Simulation summary

compound	space group	method	near-Fermi-level density of states (DOS, window half-width ≈ 0.2 eV) [states/eV per atom]	mean magnitude of the group velocity on the Fermi surface [10⁵ m/s]	second-order elastic constant C11 [GPa]	second-order elastic constant C12 [GPa]	second-order elastic constant C13 [GPa]	second-order elastic constant C33 [GPa]
copper gallium oxide	P4mm	PBE+D3(BJ)	0.357	5.159	126.4	66.40	-7.94	38.72